Simulation summary

Within PBE, ordered CdBr<sub>1.5</sub>Cl<sub>0.5</sub> in Fmm2, No. 42 (remark: doubtful: it includes the strain energy of another functional's geometry) is found to have an energy of mixing ΔE<sub>mix</sub> (reference states: CdCl<sub>2</sub> and CdBr<sub>2</sub>, both in space group P-4m2) of -0.096 meV per atom.